With r2SCAN (VASP, relaxed), we obtain for O hopping along Si⁰-Si²⁺-O at a Si(001)/SiO2 interface, model B (entry 31: Si-Si 2.34 Å, Si-O-Si 143°) at +4.0% strain with charge -1 a hop reaction energy (E$_{FS}$ − E$_{IS}$) of 4.99 eV and an E$_{m}$ of 5.08 eV. With the mean of r2SCAN and BEEF-vdW, we obtain for O/Al(111) (ε = +10.8%) an adsorption energy of oxygen at a coverage of 1/4 ML of -4.41 eV, a differential O adsorption energy from 1/4 to 1/2 ML of -4.87 eV and a ΔE$_{swap}$ of the top two layers with O adsorbed of 0.00 eV atom⁻¹. With PET-MAD (a learned potential), we obtain for C migration along Si³⁺-O-Si⁴⁺ at the Si(110)/SiO$_{2}$ interface under -0.1% strain (model A, across site 7, Si-O-Si angle 134°) a formation energy E$_{f}$ relative to the atom in bulk crystalline Si of 4.33 eV and an E$_{m}$ of 1.82 eV. Calculations on site-to-site hopping of sodium along the Si⁰–Si²⁺–O linkage at the SiO$_{2}$/Si(001) boundary (model A, entry 10, Si–Si bond of 2.37 Å, Si–O–Si bond angle of 138°) with PET-MAD (a learned potential) yield a formation energy E$_{f}$ relative to the atom in bulk crystalline Si of -1.18 eV and an E$_{m}$ of 0.333 eV. Calculations on the P atom jumping along Si(0)–Si(III)–O in Si(111)/SiO$_{2}$ interface model A (entry 13, d(Si–Si) = 2.34 Å, ∠Si–O–Si = 133°) at strain ε = -7.0% and charge q = -1 with r2SCAN (CP2K, on a learned potential's structure) yield a formation energy referenced to the atom in crystalline Si and the host in the same charge state of 1.08 eV and a hop reaction energy (E$_{FS}$ − E$_{IS}$) of 2.97 eV. With r2SCAN (CP2K, relaxed), we obtain for Si hopping along Si³⁺-O-Si⁴⁺ at a Si(110)/SiO2 interface, model C (across 33: Si-O-Si 156°) a formation energy E$_{f}$ relative to the atom in bulk crystalline Si of 3.66 eV and an E$_{m}$ of 3.09 eV. Calculations on Sb for Ge in plane 2 (site 7, with 1 Ti, 2 Ge and 1 Si as neighbours) at a contact of amorphous Ti0.50(Si,Ge)0.50 on Si0.5Ge0.5, wide sample 9 with r2SCAN (VASP, relaxed) yield a segregation energy with respect to a bulk site of -1.30 eV, a change in electron Schottky barrier height of -0.147 eV and a volume expansion caused by the dopant of 8.18 Å3. With PET-MAD (a learned potential, unrelaxed), we obtain for the Si-site Ga impurity in the amorphous overlayer of Ti$_{0.33}$(Si,Ge)0.67/Si$_{0.5}$Ge$_{0.5}$ contact sample #4 (site #7, neighbors Ti ×4, Ge ×2, Si ×2) a segregation energy with respect to a bulk site of 0.175 eV.